Simulation summary

[ωB97X-D3(BJ)] gas-phase ligand exchange ZnCl2 + SiH3N(CH3)2 → Zn(N(CH3)2)Cl + SiH3Cl: new Zn–N bond length in the first product = 1.80 Å, Mayer bond index for the Zn-N bond formed in the first product = 1.05, q_Hirshfeld(Zn) in product 1 = 0.55 e, r(Si–Cl) for the bond formed in the second product = 2.05 Å, Mayer bond order of the second product's new silicon–chlorine bond = 1.13, Hirshfeld (stockholder) charge on the second product's Si atom = 0.34 e